Calculated properties

golden-rule ionisation rates on PBE orbitals with energies matched to HSE06 run on 5e15 cm⁻³ doped AlAs of thickness 0.8 µm finished: threshold energy for electron-initiated impact ionization = 3.80 eV
golden-rule ionisation rates on PBE orbitals with energies matched to HSE06 run on 1e15 cm⁻³ doped AlInP2 of thickness 0.68 µm finished: threshold energy for electron-initiated impact ionization = 3.73 eV